Computed values

1. Cs2K4IBr5 (No. 65): DFT (PBEsol) Hill shear modulus 6.25 GPa, aggregate Young's modulus Y (VRH) 16.16 GPa, max. Γ phonon freq. (computed cell) 127.1 cm⁻¹, mixing energy relative to CsK2Br3 and CsK2I3 in the I4/mmm structure 18.31 meV per atom, isotropic Poisson ratio (VRH) 0.292, speed of sound (longitudinal, polycrystalline) 2.601 km/s
2. Ir3Ni7 (C2/m): SevenNet-l3i5 (machine-learned potential) Hill shear modulus 97.15 GPa, aggregate Young's modulus Y (VRH) 258.6 GPa, isotropic Poisson ratio (VRH) 0.331, speed of sound (longitudinal, polycrystalline) 5.280 km/s, polycrystalline shear wave velocity 2.654 km/s, θD from elastic constants 388.3 K
3. Co4Pd8NiPt3 (R3m): EAM (force field) Hill shear modulus 63.15 GPa, aggregate Young's modulus Y (VRH) 172.4 GPa, elastic tensor component C11 323.9 GPa, elastic tensor component C12 175.0 GPa, elastic tensor component C13 152.4 GPa, elastic tensor component C33 314.5 GPa
4. MgIn5O8 (F-43m): SevenNet-0 (machine-learned potential) Hill shear modulus 38.71 GPa, aggregate Young's modulus Y (VRH) 105.7 GPa, elastic tensor component C11 172.7 GPa, elastic tensor component C12 110.0 GPa, elastic tensor component C44 44.56 GPa, max. Γ phonon freq. (computed cell) 481.0 cm⁻¹
5. Hg3STe2 (No. 119): Stillinger-Weber (force field) Hill shear modulus 16.18 GPa, aggregate Young's modulus Y (VRH) 43.72 GPa, elastic tensor component C11 70.93 GPa, elastic tensor component C12 33.69 GPa, elastic tensor component C13 41.26 GPa, elastic tensor component C33 65.18 GPa
6. PdNi2 (No. 71): MACE-MPA-0 (machine-learned potential) Hill shear modulus 72.95 GPa, aggregate Young's modulus Y (VRH) 193.0 GPa, isotropic Poisson ratio (VRH) 0.323
7. rock-salt InSe: MACE-MPA-0 (machine-learned potential) Hill shear modulus 16.20 GPa, aggregate Young's modulus Y (VRH) 42.02 GPa, elastic tensor component C11 69.11 GPa, elastic tensor component C12 17.16 GPa, elastic tensor component C44 11.70 GPa, isotropic Poisson ratio (VRH) 0.297
8. Ba3SrTa2O9 (No. 164): DFT (PBEsol) Hill shear modulus 50.93 GPa, aggregate Young's modulus Y (VRH) 130.7 GPa, elastic tensor component C11 209.1 GPa, elastic tensor component C12 75.48 GPa, elastic tensor component C13 72.99 GPa, elastic tensor component C33 102.1 GPa